First-principles data

Q: What does RPBE//rev-vdW-DF2 give for the reaction HI* + O* → OH* + I* on Rh(111) (remark: a lower minimum lies just before the saddle)?
A: The activation barrier from the separately adsorbed reactants is 0.11 eV.